Computed values

We ran r²SCAN on the (110) Be$_2$GeSiN$_4$ surface (space group Pc, monoclinic) (remark: may be polar) and found that its γ$_{surf}$ is 2.3 J/m^2.
When GaFe$_3$Ba$_8$S$_{16}$ (space group Pm, monoclinic) is calculated with r2SCAN+rVV10, the compression modulus is 43 GPa.
When the (10$\bar{1}$1) Ti$_3$HfPb$_4$O$_{12}$ surface (space group R3m, rhombohedral) is calculated with r²SCAN, the γ$_{surf}$ is 1.0 J/m^2.
We ran r²SCAN on the (0001) TiCuS$_2$ surface (space group R3m, rhombohedral) and found that its γ$_{surf}$ is 1.1 J/m^2.
We ran r²SCAN on a neutral N vacancy in ZnIn6Al2SnN10 (space group P21) and found that its change in total supercell magnetisation on introducing a vacancy is 0.00 Bohr magnetons.
When Rb$_4$SeS$_5$ (space group Pmc2$_1$, orthorhombic) is calculated with r2SCAN+rVV10, the magnetic moment per atom is 0.0 Bohr magnetons per atom.
We ran r²SCAN on CuNiTe (space group P4/nmm) and found that its compression modulus is 104 GPa.
We ran HSE on Be$_4$B$_6$O$_{13}$ (space group R3m, rhombohedral) and found that its magnetic moment per atom is 0.0 Bohr magnetons per atom.